Computed values

Calculations on germanium substituting for bismuth (GeBi) in BiLi6Sb (space group No. 166) (biaxially strained by -0.5% in the (0001) plane ({111} in cubic notation), substituted fraction 1/4) with DFT-PBEsol (remark: doubtful) yield an energy of substitution of 1.11 eV.

With DFT-PBEsol, we obtain for tantalum substituting for scandium (TaSc) in B2 RuSc (space group No. 221) (1 of 16 replaced) (remark: doubtful) an energy of substitution of -0.74 eV.